Simulation summary

Crystal	Space group	Case	Functional	Remark	Result
cubic boron arsenide	-	native As interstitial, in the growth environment that most promotes this defect	r²SCAN with HSE06 band edges	-	defect formation energy of the +1 charge state for E$_F$ at the valence band edge 7.96 eV; defect formation energy of the 0 charge state for E$_F$ at the valence band edge 8.28 eV; defect formation energy of the -1 charge state for E$_F$ at the valence band edge 9.24 eV
GeS$_2$ (germanium disulfide)	I-42d, #122	As-on-Ge substitution	r²SCAN with HSE06 band edges	-	zero-phonon transition energy for electron capture by the q = +1 defect 1.88 eV; relaxation energy E$_{rel}$ (electron capture, initial charge +1) 0.76 eV; mean phonon energy of the q → q − 1 electron-capture transition with q = +1 40 meV; lower limit on the Huang–Rhys factor for electron capture by a center of charge +1 19.0; classical barrier for electron capture by multiphonon emission at a center of charge +1 0.41 eV; photoluminescence peak energy for radiative recombination of a conduction-band electron with the defect in charge state +1 1.12 eV
half-Heusler VRuSb	-	vanadium vacancy, in the growth environment that most promotes this defect	r²SCAN with HSE06 band edges	-	defect formation energy of the +3 charge state for E$_F$ at the valence band edge 1.98 eV; defect formation energy of the +2 charge state for E$_F$ at the valence band edge 1.65 eV; defect formation energy of the +1 charge state for E$_F$ at the valence band edge 1.39 eV; defect formation energy of the 0 charge state for E$_F$ at the valence band edge 2.13 eV; defect formation energy of the -1 charge state for E$_F$ at the valence band edge 2.80 eV; defect formation energy of the -2 charge state for E$_F$ at the valence band edge 3.39 eV
bixbyite indium(III) oxide	-	F-on-O substitution next to a H interstitial defect	HSE06	-	binding energy E$_b$ for Fermi level at the host's own trapped hole's level (positive if bound) -0.31 eV; binding energy E$_b$ for Fermi energy at mid-gap (positive if bound) -0.31 eV; binding energy E$_b$ for Fermi energy at the conduction band edge (positive if bound) -0.31 eV; binding energy E$_b$ for neutral defects (positive if bound) -0.31 eV
beta-LiAsSe$_2$	-	As-on-Li antisite defect	r²SCAN with HSE06 band edges	further charges may be stable	(+2/+1) level relative to the valence band maximum 1.20 eV; (+2/+1) level's depth below the conduction band minimum 0.09 eV; (+1/0) level's depth below the conduction band minimum 0.02 eV
copper nickel chromium oxide CuNiCr$_2$O$_8$	C2/m, #12	(1 1 2) surface plane, outermost layer O, subsurface 2 O	r²SCAN+U	-	surface energy γ 0.50 J m⁻²
sulvanite-type copper tantalum telluride	-	(1 0 0) surface plane, outermost layer a half layer of Cu, subsurface 2 Te, from the bulk band edges	HSE06	-	E$_{vac}$ − E$_{CBM}$ 3.03 eV
scheelite-type barium molybdate	-	F-on-O substitution	r²SCAN with HSE06 band edges	-	PL FWHM (300 K, hole capture, initial charge 0) 0.71 eV
Sr₂CoTaO₆	#225	point defect Vac_Sr, in the growth that favours it most	r²SCAN with HSE06 band edges	further charges may be stable	defect formation energy of the +2 charge state for E$_F$ at the valence band edge 5.20 eV; defect formation energy of the 0 charge state for E$_F$ at the valence band edge 5.40 eV; defect formation energy of the -1 charge state for E$_F$ at the valence band edge 5.50 eV; defect formation energy of the -2 charge state for E$_F$ at the valence band edge 6.01 eV
Tm-Au-In compound Tm$_2$Au$_2$In	P4/mbm, #127	(1 0 0) surface plane, outermost layer Au, subsurface Tm	r2SCAN	-	work function Φ 4.00 eV
Ca-La-Rh compound CaLaRh	P3m1, #156	-	r²SCAN+rVV10	-	monolayer thickness excluding van der Waals radii 2.97 Å; single-layer strain on separation from the parent crystal 1.5 %; center-to-center distance between adjacent layers in the bulk 6.65 Å; closest interlayer contact distance 4.24 Å
cadmium zinc sulfide CdZnS$_2$	Pna2$_1$, #33	N-on-S substitution, 4a site at (0.07, 0.61, 0.64)	r²SCAN with HSE06 band edges	further charges may be stable	PL FWHM (300 K, electron capture, initial charge 0) 0.28 eV
iron aluminum silicide Fe$_2$Al$_3$Si$_3$	P2$_1$/c, #14	(0 1 0) surface plane, outermost layer Al, subsurface Fe$_4$Al$_4$Si$_6$	r2SCAN	-	azimuthally averaged tensile surface stress 1.3 N/m
K2RuCl6	C2/m	(11-1) surface, ending in KCl2 over Cl, from the bulk band edges	HSE06	-	E$_{vac}$ − E$_{CBM}$ 5.13 eV
Mg3Nb6O11	P-3m1	(0001) surface, ending in half a plane of Mg over Mg and 3 O	r2SCAN	-	out-of-plane displacement of outer magnesium atoms (positive away from the slab centre) -0.06 Å
zinc blende SiGe	-	B-on-Si substitution next to a P-on-Ge substitution, compositionally ordered alloy	r2SCAN	B_Si–P_Ge(0) can rearrange into a lower defect; B_Si(-1) can rearrange into a lower defect	binding energy E$_b$ for B$_{Si}^{-1}$ + P$_{Ge}^{+1}$ ⇌ (B$_{Si}$–P$_{Ge}$)$^{0}$ (positive if bound) 0.32 eV